crystal  space group  functional  result
alpha-gallium  -  r2SCAN  unscreened Drude plasma energy 5.73 eV; minimum unscreened plasma energy over polarizations 2.79 eV; lowest plasmon frequency 13.83 eV; solar absorptance αs (opaque) 32 %; luminous transmittance of a 10 nm thick film 8 %; bandwidth of hyperbolic dispersion 0.42 eV
VMo8  I4/mmm  r2SCAN  unscreened Drude plasma energy 7.62 eV; minimum unscreened plasma energy over polarizations 7.49 eV; lowest plasmon frequency 11.21 eV; plasmonic quality factor −ε1/ε2 at 633 nm 0.03; solar absorptance αs (opaque) 34 %; luminous transmittance of a 10 nm thick film 14 %